{"formula": "slab model of the monoclinic HfO2 (001) surface (P21/c, free-standing, 6 cation layers)", "case": "2×1 in-plane supercell, bare slab, 1 Nb replacing Hf plus 1 N replacing O in a 53 Å² cell, dopants one cation layer below the surface", "xc": "r²SCAN+rVV10", "remark": "not checked against measurements", "mean CN_eff(Nb)": 5.2, "mean Nb bond distance [angstrom]": 2.005, "average Bader charge on the niobium atoms [e]": 2.73, "mean N–cation coordination number": 4, "mean N bond distance [angstrom]": 2.180, "average Bader charge on the nitrogen atoms [e]": -1.58}